First-principles data

r²SCAN+rVV10 run on BaMgGeH (P4/nmm) finished: D_calc = 4.18 g cm⁻³, energy above the lowest-energy combination of other phases = 102 meV atom⁻¹, cohesion energy = 3.12 eV atom⁻¹, density of states at the Fermi level = 0.55 per eV per atom
r2SCAN run on NaTlSe (P4/nmm) finished: D_calc = 6.06 g cm⁻³, energy above the lowest-energy combination of other phases = 42 meV atom⁻¹, cohesion energy = 2.71 eV atom⁻¹
rev-vdW-DF2 run on InS (C2/m) finished: D_calc = 4.83 g cm⁻³ [experimental value: InS (Pnnm): density = 5.18 g/cm³]
r2SCAN run on anatase iridium oxide (I4_1/amd) finished: D_calc = 10.30 g cm⁻³, energy above the lowest-energy combination of other phases = 318 meV atom⁻¹, cohesion energy = 4.90 eV atom⁻¹, density of states at the Fermi level = 0.58 per eV per atom [experimental value: IrO2 (tetragonal, P42/mnm): density = 11.66 g/cm³, cohesive energy = 4.6736 eV per atom (0 K)]
r2SCAN run on K2PtH2 (Fdd2) finished: D_calc = 3.85 g cm⁻³, cohesion energy = 2.77 eV atom⁻¹
LDA run on NaNb2S4 (P2/m) finished: D_calc = 4.16 g cm⁻³, density of states at the Fermi level = 0.43 per eV per atom
r²SCAN+rVV10 run on CsHBr2 (I4/mcm) finished: D_calc = 3.65 g cm⁻³, energy above the lowest-energy combination of other phases = -5 meV atom⁻¹, cohesion energy = 2.71 eV atom⁻¹
PBEsol run on Ca7NiGe (P-6m2) finished: D_calc = 2.16 g cm⁻³, density of states at the Fermi level = 1.07 per eV per atom
r2SCAN run on TiCo2Be (Fm-3m) finished: D_calc = 6.82 g cm⁻³, energy above the lowest-energy combination of other phases = -44 meV atom⁻¹, cohesion energy = 4.83 eV atom⁻¹, density of states at the Fermi level = 0.08 per eV per atom
r2SCAN run on Li2PtSn (P4_2/mmc) finished: D_calc = 8.58 g cm⁻³, cohesion energy = 3.68 eV atom⁻¹, density of states at the Fermi level = 0.238 per eV per atom
r2SCAN run on MgBeAs2 (C2/m) finished: D_calc = 4.20 g cm⁻³, energy above the lowest-energy combination of other phases = 167 meV atom⁻¹, cohesion energy = 3.12 eV atom⁻¹, density of states at the Fermi level = 0.07 per eV per atom
r2SCAN run on MnNiCuGe2 (Pmma) finished: D_calc = 7.60 g cm⁻³, cohesion energy = 4.02 eV atom⁻¹, density of states at the Fermi level = 0.37 per eV per atom
r2SCAN run on Ti2SnB (P6_3/mmc) finished: D_calc = 5.85 g cm⁻³, cohesion energy = 5.26 eV atom⁻¹, density of states at the Fermi level = 0.339 per eV per atom
r2SCAN run on Sm2MoSiO8 (P-1), spin-unpolarized finished: D_calc = 6.20 g cm⁻³
r2SCAN run on Rb2BaNb2O7 (C2/m) finished: D_calc = 5.41 g cm⁻³, energy above the lowest-energy combination of other phases = -31 meV atom⁻¹, cohesion energy = 5.88 eV atom⁻¹
r2SCAN run on Sr2LuNbO6 (P21/c) finished: D_calc = 6.50 g cm⁻³, energy above the lowest-energy combination of other phases = -47 meV atom⁻¹, cohesion energy = 6.54 eV atom⁻¹
PBEsol run on Na2Au (I4/mcm) finished: D_calc = 5.46 g cm⁻³, density of states at the Fermi level = 0.30 per eV per atom
r2SCAN run on TbHg6Tl (Fm-3m) finished: D_calc = 12.82 g cm⁻³, density of states at the Fermi level = 0.587 per eV per atom
r2SCAN run on ZnV2MoO9 (P4/n) finished: D_calc = 3.69 g cm⁻³, energy above the lowest-energy combination of other phases = 74 meV atom⁻¹, cohesion energy = 5.41 eV atom⁻¹
r²SCAN+D4 run on příbramite (copper antimony diselenide) finished: D_calc = 6.06 g cm⁻³, energy above the lowest-energy combination of other phases = 85 meV atom⁻¹
r²SCAN+rVV10 run on RaBa2Cl6 (P-62m) finished: D_calc = 4.44 g cm⁻³, energy above the lowest-energy combination of other phases = 11 meV atom⁻¹, cohesion energy = 4.55 eV atom⁻¹
r2SCAN run on Ca2ZnSn3 (P6_3/mmc) finished: D_calc = 5.03 g cm⁻³, energy above the lowest-energy combination of other phases = 31 meV atom⁻¹, cohesion energy = 3.11 eV atom⁻¹, density of states at the Fermi level = 0.10 per eV per atom
r²SCAN+rVV10 run on AgAsSe (P-3m1) finished: D_calc = 5.87 g cm⁻³, energy above the lowest-energy combination of other phases = 101 meV atom⁻¹, cohesion energy = 2.98 eV atom⁻¹, density of states at the Fermi level = 0.02 per eV per atom
r²SCAN+rVV10 run on gallium oxyhydroxide (GaO(OH)) (R3m) finished: D_calc = 4.89 g cm⁻³, energy above the lowest-energy combination of other phases = 31 meV atom⁻¹ [experimental value: GaO(OH) (phase not stated): density = 5.23 g/cm³ (orthorhombic)]
r2SCAN run on KNi3Bi5 (P6/mmm) finished: D_calc = 8.63 g cm⁻³, energy above the lowest-energy combination of other phases = 34 meV atom⁻¹, cohesion energy = 3.00 eV atom⁻¹, density of states at the Fermi level = 0.38 per eV per atom
PBE run on Hf3CdC (Pm-3m) finished: D_calc = 11.91 g cm⁻³, energy above the lowest-energy combination of other phases = 39 meV atom⁻¹, cohesion energy = 5.97 eV atom⁻¹, density of states at the Fermi level = 0.48 per eV per atom
r2SCAN run on PtIrO4 (Cmmm) finished: D_calc = 11.56 g cm⁻³, energy above the lowest-energy combination of other phases = 29 meV atom⁻¹, cohesion energy = 4.79 eV atom⁻¹, density of states at the Fermi level = 0.33 per eV per atom
r²SCAN+rVV10 run on RbSbB6O12 (P2_13) finished: D_calc = 3.10 g cm⁻³, cohesion energy = 6.15 eV atom⁻¹
LDA run on Hf2Ni2Bi3 (R3m) finished: D_calc = 11.64 g cm⁻³, density of states at the Fermi level = 0.32 per eV per atom
r2SCAN run on MgCu4In (F-43m) finished: D_calc = 7.66 g cm⁻³, energy above the lowest-energy combination of other phases = -22 meV atom⁻¹, cohesion energy = 3.40 eV atom⁻¹, density of states at the Fermi level = 0.43 per eV per atom
r2SCAN run on CuAu-ordered copper gallium telluride finished: D_calc = 5.90 g cm⁻³, energy above the lowest-energy combination of other phases = 8 meV atom⁻¹, cohesion energy = 3.16 eV atom⁻¹ [experimental value: CuGaTe2 (I-42d): cohesive energy = 3.239 eV per atom (heat of atomization); CuGaTe2 (chalcopyrite, I-42d): density = 5.99 g/cm³]
r2SCAN run on YNbB4 (Immm) finished: D_calc = 5.97 g cm⁻³, energy above the lowest-energy combination of other phases = 67 meV atom⁻¹, cohesion energy = 6.61 eV atom⁻¹, density of states at the Fermi level = 0.14 per eV per atom